Computed values

Within r2SCAN, a neutral Al-on-As antisite in Al4AsSb3 [P3m1] (72-atom cell) (remark: doubtful: the moment doesn't fit the electron count, so bands are partly filled on this k-mesh) is found to have a net μ_spin per cell of 1.5 μB and a maximum atom-resolved spin moment of 0.234 μB.
The neutral Va_In defect (site 2 of 4) in AsGa₂In₄P₅ [Pm, no. 6] (simulation box of 24 atoms) was studied in PBEsol (remark: doubtful: the moment doesn't fit the electron count, so bands are partly filled on this k-mesh), where its net μ_spin per cell equals 0.695 μB and its maximum atom-resolved spin moment equals 0.135 μB.
The neutral Va_Ba defect (site 1 of 2) in Ba₂I₆KTl [R3, no. 146] (simulation box of 30 atoms) was studied in r2SCAN+D3(BJ), where its net μ_spin per cell equals 2 μB and its maximum atom-resolved spin moment equals 0.230 μB.
Within HSE06, the Cd_V defect in rutile O₂V (1 of 8 replaced) is found to have a net μ_spin per cell of 5 μB and a maximum atom-resolved spin moment of 1.527 μB.
Within LDA, the neutral Va_Cl defect in a sheet of AsClSe (simulation box of 36 atoms) (remark: doubtful) is found to have a net μ_spin per cell of 0.489 μB and a maximum atom-resolved spin moment of 0.075 μB.
Within r2SCAN, the neutral Va_H defect (site 2 of 2) in FH₄Na₅ [R3̄m, no. 166] (simulation box of 40 atoms) is found to have a net μ_spin per cell of 1 μB and a maximum atom-resolved spin moment of 0.021 μB.
Within r2SCAN, the neutral Va_Mg defect (site 3 of 3) in AlInMg₃O₆ [R3m, no. 160] (simulation box of 33 atoms) is found to have a net μ_spin per cell of 2 μB and a maximum atom-resolved spin moment of 0.466 μB.
The Bi_Pb defect in BrClPb [Pnma, no. 62] (1 of 8 replaced) was studied in r2SCAN, where its net μ_spin per cell equals 1 μB and its maximum atom-resolved spin moment equals 0.435 μB.